We ran PBEsol + Boltzmann transport on MgAl2 [I4_1/amd] (remark: the same calculation in r2SCAN missed its lab check) and found that its electron mean free path at 295 K, as ρλ over the phonon-limited resistivity (along a) is 13.1 nm, its electron mean free path at 295 K, as ρλ over the phonon-limited resistivity (along c) is 12.7 nm, its current-weighted electron mean free path at 295 K (along a) is 13.8 nm and its current-weighted electron mean free path at 295 K (along c) is 13.6 nm.